First-principles data

formula  symmetry  system  theory  remark  isotropic ²⁷Al hyperfine coupling a [MHz]  axial ²⁷Al hyperfine coupling b (A∥ = a + 2b) [MHz]
wurtzite aluminium nitride  -  pair made of a substitutional hafnium impurity at the aluminum site and an aluminum vacancy defect, charge +1, spin 3/2, about Cs symmetry, nucleus: Al with 4 N at 1.87 to 1.88 Å, 1.88 Å from the atom with the most spin, mean of 2 alike  r2SCAN on HSE06 geometries  the ground state is unsure; the isotropic part lacks core polarization  -9.98  0.28
α-Al2O3  R-3c  Cl on O's site next to Ga on Al's site, charge +2, spin 1/2, about C1 symmetry, nucleus: Al with 6 O at 1.83 to 1.98 Å, 1.94 Å from the atom with the most spin  PBEsol on HSE06 geometries  the isotropic part lacks core polarization  -10.8  0.63